We ran DFT-r2SCAN on Hf3Ru4Zn (P4/mmm) and found that its reflection dip wavelength λ_dip is 460 nm and its R at the reflectance dip is 45 %.
When V₄CoGaC₂ (P6̄m2) is calculated with DFT-r2SCAN, the avg. Bader charge (V) is 1.21 e, the avg. Bader charge (Co) is -0.71 e, the avg. Bader charge (Ga) is -0.63 e and the avg. Bader charge (C) is -1.76 e.
We ran DFT-r2SCAN on Ta₃Nb₆Pt (P2₁/m) and found that its density of electronic states at εF is 0.86 per eV per atom.
When C₁₀H₆Cl₆CuN₂ (C2/c) is calculated with r2SCAN+rVV10, the a-axis hole mass mh,a is 4.9 m_e and the hole effective mass along [010] is 15 m_e.